Calculated properties

Mg on Hf's site next to a vacancy of O in HfO2 (Pca21) (charge -1, spin 1/2, on the O site with 3 Hf at a mean 2.10 Å, about C1 symmetry, nucleus: O with 2 Hf at 2.00 to 2.08 Å and 1 Mg at 2.12 Å, 3.18 Å from the atom with the most spin) was studied in PBEsol on HSE06 geometries (remark: the electron may be partly the host's own; the sign means little, as η is near 1), where its CQ(¹⁷O) equals 0.84 MHz.